Simulation summary

## ZrGe$_2$Si$_3$N$_8$ (Cc)
DFT (r2SCAN) results
mean distance from the Zr site to its 4 nearest neighbours: 2.035 Å